Calculated properties

1. interface of AlₓGa₁₋ₓAs (x = 0.25) with AlₓGa₁₋ₓAs (x = 0.875), pseudomorphic on Al₀.₈₇₅Ga₀.₁₂₅As(001): HSE06 + spin-orbit coupling electron barrier from the first layer into the second 0.00982 eV, hole barrier from the first layer into the second 0.375 eV, calculated first layer's gap 1.60 eV, calculated second layer's gap 1.98 eV
2. W(110) [Im-3m]/AlGa₃N₄(010) [Cm] [wurtzite (11-20)] stack: r2SCAN+rVV10 with HSE06 band edges (remark: this method failed a lab check: a barrier's change between two metals on one substrate) electron barrier 1.38 eV, hole barrier 2.35 eV
3. RbLuS₂(0001) [R-3m]/GaAs(111)B [F-43m]: r2SCAN+rVV10 work of separation 0.529 J/m², shortest distance across 3.45 Å, interface dipole -2.96 eV
4. RbIO₃(11-20) [R3m] on a CaMg₂N₂(0001) [P-3m1] substrate: r2SCAN+rVV10 with HSE06 band edges valence offset (film less substrate) -2.70 eV, conduction offset (film less substrate) -2.42 eV